Computed values

Within r2SCAN+U, monoclinic V3SrRb2F12 [C2/m] is found to have an average volume per atom of 16.1 A^3/atom.

trigonal Ga6Hf10N [P-31m] was studied in r²SCAN, where its formation enthalpy equals -0.72 eV atom⁻¹.